Simulation summary

Within optB88-vdW, Ge1 Mg3 N3 P3 Si2 [P31m, #157] is found to have a volume of 16.6 Å³ per atom.

Within vdW-DF-cx, vanadium at the Hf position in Hf1 N2 Ti1 [P4/mmm, #123] (1 in 8) is found to have a density of states within about 0.4 eV of the Fermi level of 0.387 states/eV per atom.